hydroxylated α-cristobalite SiO2(101) (single silanols, 4.9 OH/nm²), band of the O-H stretch of weakly hydrogen-bonded OH bonded to Si (the lower in wavenumber of 2 such; one mode per cell) at the reacting site before the step O-H* + SiH2I2 → O-SiH2I* + HI, 1.6 nm² surface cell
functional: r2SCAN+rVV10
remark: such values missed their lab check in r2SCAN+rVV10
harmonic frequency: 3697 cm^-1
harmonic frequency with H replaced by D: 2693 cm^-1